Simulation summary

| formula | space group | case | theory | remark | result |
|---|---|---|---|---|---|
| TaSi4C3Ge2 | P3m1, trigonal | at 0.5 GPa | rVV10 | - | relative change in volume ΔV/V_0 -0.556 % |
| CoNi4Si10 | Immm, orthorhombic | - | DFT (PBE) | - | density of states within about 0.4 eV of the Fermi energy 0.238 states/eV per atom |
| NaYbS2 | R-3m | -2% uniaxial strain along [0001] | DFT (PBEsol) | 4f levels left out | strain-induced change in total energy 1.918 meV atom⁻¹; uniaxial stress (tension positive) -1.325 GPa |
| LaTaO4 | Cmc21 | +3% shear strain between [100] and [010] | DFT (PBEsol) | doubtful | hole effective mass (harmonic mean over directions) 2.407 m₀ |
| NiAuAg6In4 | Cm, monoclinic | +1% biaxial strain in the (010) plane | rev-vdW-DF2 | - | density of states within about 0.4 eV of the Fermi energy 0.360 states/eV per atom |
| ordered Cd0.5Zn0.5PtF6 | P-1, triclinic | - | GLLB-SC | doubtful | hole effective mass (harmonic mean over directions) 4.175 m₀ |
| MnPSe3 | R-3, rhombohedral | +1.5% shear strain between [11-20] and [1-100] | DFT-LDA | doubtful | hole effective mass (harmonic mean over directions) 1.202 m₀ |
| ilmenite-type ZnSnO3 | R-3 | +1.5% biaxial strain in the (0001) plane | PET-OMat-S (machine-learned potential) | without LO-TO splitting | highest phonon wavenumber at q = 0 (without LO–TO splitting) 567 cm^-1 |
| K2PdF4 | I4/mmm, tetragonal | - | vdW-DF-cx | - | density of states within about 0.2 eV of the Fermi energy 0.238 states/eV per atom |
| Hf3NbC4 | Pm-3m, cubic | - | PET-MAD-S 1.6 (machine-learned potential) | - | atomic volume 12.1 Å3/atom |
| Sr2CaZr2O7 | I4mm, tetragonal | - | r2SCAN meta-GGA | - | electron effective mass 0.55 m₀ |
| PtNiSi2 | Pmc21, orthorhombic | +2% uniaxial strain along [010] | MACE-MPA-0 (machine-learned potential) | - | strain-induced change in total energy 2.341 meV atom⁻¹; uniaxial stress (tension positive) 2.729 GPa |